r2SCAN shifted to the HSE06 gap gives SrSO4 in P21/c a refractive index along the b axis at 589 nm of 1.63, a refractive index n for 589 nm light polarised normal to (001) of 1.64 and a refractive index along the a axis at 589 nm of 1.66. In the lab, SrSO4 (celestite, Pnma) shows a refractive index of 1.6237 (at 589 nm).